compound & space group & case & method & remark & electron affinity χ [eV] \\
\hline
indium phosphide & - & thin film exposing the (110) face, about 10 Å thick, with antimony in place of the outermost phosphorus & DFT-HSE06 & - & 3.80 \\
Cs2TeCl4Br2 (1 0 0) surface & I4/mmm, #139 & 7.5 Å thick layer & DFT-r2SCAN & - & 3.72 \\
Pt3VS2Se6 & - & Rh_Pt defect (site 3 of 3) in a sheet, Rh doping level: 16.7% & HISS & - & 5.52 \\
Sc2GaAlN4 & C2/m & (010) surface, 6.1 Å film & HISS & - & 1.88 \\
ullmannite-type IrSbSe & P213 & (001) surface, 12.4 Å film & DFT-HSE06 & - & 4.40 \\
NiK2O2 (1 1 0) surface & I4/mmm, #139 & 8.3 Å thick layer & r2SCAN+rVV10 & - & 2.56 \\
Cd4AsSe2I (1 0 0) surface & I-42m, #121 & 12.4 Å thick layer & DFT (LDA) & - & 4.36 \\
lanthanum vanadate (0 0 1) surface & I41/a, #88 & 14.8 Å thick layer & DFT-r2SCAN & - & 3.71 \\
GaNaAs (0 0 1) surface & C2/m, #12 & 14.2 Å thick layer & DFT-PBEsol & - & 2.61 \\
MgCa2PAs (1 1 0) surface & Cmc21, #36 & 12.2 Å thick layer & DFT-PBEsol & - & 2.27 \\
CaBaLi2P2 (11-20) surface & P-3m1, #164 & 11.0 Å thick layer & DFT-PBEsol & - & 2.39 \\
AlGaS3 & - & V_S^{×} defect (next to 3 Al and 1 Ga) in a sheet, calculated in a cell of 20 atoms & DFT-r2SCAN & doubtful & 3.83 \\
alpha-uranium(VI) oxide (10-10) surface & P-3m1, #164 & 9.8 Å thick layer & DFT-PBEsol & - & 5.65 \\
FrAgS & Cmcm & (100) surface, 10.7 Å film & DFT-HSE06 & - & 2.05 \\
BaCu2S2 & Pnma & (001) surface, 10.2 Å film & DFT-HSE06 & - & 1.69 \\
CaLaCuTe3 & P21/m & (010) surface, 4.3 Å film & DFT-PBEsol & - & 3.42 \\
AlMg2NaSe4 (1 0 0) surface & I-42m, #121 & 6.3 Å thick layer & DFT-PBEsol & - & 3.81 \\
CoAs2O6 (10-11) surface & P-31m, #162 & 12.1 Å thick layer & HISS & not the ground state & 4.31 \\
Sn2S3Te & - & Bi substituting for Sn (next to 4 S and 2 Te) in a sheet, 1 in 12 & HISS & - & 6.22 \\
Al3PAsSb (1 1 0) surface & C2221, #20 & 11.0 Å thick layer & HSEsol & - & 3.95 \\
Ca5MgS6 & C2/m & (010) surface, 5.9 Å film & TASK & - & 0.82 \\
Ga3InSe3S & - & Ga_In^{×} defect in a sheet, calculated in a cell of 32 atoms & DFT-HSE06 & - & 3.77 \\
ZrSrPI (11-20) surface & R3m, #160 & 4.0 Å thick layer & DFT-r2SCAN & - & 2.49 \\
Zn2CdSTe2 (1 0 0) surface & I-4m2, #119 & 4.2 Å thick layer & r2SCAN+D3(BJ)-ATM & - & 3.29 \\